First-principles data

| Crystal | Space group | Functional | Remark | Formation energy referenced to the F-43m phases of HfCoNiIn and ZrCoNiIn [meV per atom] |
|---|---|---|---|---|
| HfZrCo2Ni2In2 | P-4m2 | r2SCAN+rVV10 | doubtful: it includes the strain energy of another functional's geometry | 0.197 |